DFT results

PET-MAD, harmonic, on a structure that the potential relaxed and DFT didn't predicts that LiTaH₄ (P4/mmm) (element: H) has an rms displacement of H along one axis at 298 K from a machine-learned potential of 0.133 Å.